Computed values

[r²SCAN ΔSCF on r²SCAN+rVV10 geometries] bare RuAl(110), surface Ru atom (bonded to 6 Al and 4 Ru, and to N of the adsorbate; 0.2 Å above the adsorbate-free surface's top heavy atom) beside intact adsorbed HNMe2, coverage 1.00 per nm² (remark: its lab check passed, but had no case like this): core-level Ru 3d5/2 binding-energy shift (relative to the substrate's own line) = 0.23 eV, initial-state part of the Ru 3d5/2 shift (relative to the substrate's own line) = 0.36 eV, final-state (screening) part of the Ru 3d5/2 shift (relative to the substrate's own line) = -0.13 eV
[RPBE ΔSCF on r²SCAN+rVV10 geometries] bare, unpassivated (110) RuO2, surface Ru atom (bonded to 6 O; 1.1 Å below the surface's top heavy atom; one of 6 alike): core-level Ru 3d5/2 binding-energy shift (relative to the substrate's own line) = 0.25 eV
[PBEsol ΔSCF on r²SCAN+rVV10 geometries] Ru(0001), with a quarter layer of O in hcp hollows (2×2), Ru atom (bonded to 7 C, and to 3 Ru of the surface) of intact adsorbed tricarbonyl(1,3-cyclohexadiene)ruthenium, coverage 0.99 per nm² (remark: not checked against measurements; less sure for a transition metal in a compound): core-level Ru 3d5/2 binding-energy shift (relative to Ru bonded to 7 C in gaseous Ru(chd)(CO)3, after adding the adsorbate-free surface's work function) = -1.33 eV
[PBEsol ΔSCF on r²SCAN+rVV10 geometries] clean NiSi(010) (Pnma setting, b the shortest axis), Ru atom (in C10H10Ru; bonded to H and 9 C, and to Si of the surface) of reacted RuCp2 (rearranged), θ = 0.89 nm⁻² (remark: not checked against measurements; the thin slab distorts; the surface is metastable, as it has a lower form; other products may be lower; less sure for a transition metal in a compound): core-level Ru 3d5/2 binding-energy shift (relative to Ru bonded to 10 C in gaseous RuCp2, after adding the adsorbate-free surface's work function) = -0.09 eV